Simulation summary

Task: estimate the r2SCAN+rVV10 result for InAl7Sb8 in C2.
Answer: shear modulus 31 GPa and Young's modulus 78 GPa

Task: estimate the r2SCAN+rVV10 result for Cs2PtTe2 in Immm.
Answer: net magnetic moment 0.00 μB per atom